Computed values

A defect pair of Al substituting for Si and Cl substituting for C (Al_Si–Cl_C) in 4H-SiC (#186) (4H polytype, charge -1, spin 1/2, on the hexagonal site of C and the quasi-cubic site of Si, about C1 symmetry, nucleus: Cl with 2 Si at 2.17 to 2.47 Å and 1 Al at 2.25 Å, part of the defect, 2.47 Å from the atom with the most spin) was studied in DD-PBE0 on HSE06 geometries, where its ³⁵Cl quadrupole coupling constant equals -17.0 MHz and its Voronoi atomic spin population ρ equals 0.018 electrons.
A defect pair of Cl substituting for O and Ta substituting for Zr (Cl_O–Ta_Zr) in baddeleyite (ZrO2) (charge +1, spin 1/2, on the O site with 3 Zr at a mean 2.09 Å, about C1 symmetry, nucleus: Cl with 1 Ta at 2.37 Å, 2 Zr at 2.45 to 2.61 Å and 3 O at 2.63 to 2.71 Å, part of the defect, 2.37 Å from the atom with the most spin) was studied in DFT-HSE06, where its ³⁵Cl quadrupole coupling constant equals -13.5 MHz, its EFG asymmetry (Vxx − Vyy)/Vzz equals 0.89, its Voronoi atomic spin population ρ equals 0.027 electrons, its PAW-sphere s spin population of the atom equals -0.001 electrons, its p contribution to the site's PAW-sphere spin magnetisation equals -0.004 electrons and its atomic d spin population ρd (PAW sphere) equals 0.008 electrons.
Within PBEsol on HSE06 geometries, a defect pair of Ca substituting for Ga and Cl substituting for O (Ca_Ga–Cl_O) in monoclinic Ga2O3 (charge +1, spin 1/2, on the O site with 3 Ga at a mean 1.91 Å and the Ga site with 6 O at a mean 2.00 Å, about C1 symmetry, nucleus: Cl with 2 Ga at 2.24 to 2.41 Å and 1 Ca at 2.55 Å, part of the defect, 3.39 Å from the atom with the most spin) is found to have a ³⁵Cl quadrupole coupling constant of -20.5 MHz and a Voronoi atomic spin population ρ of 0.003 electrons.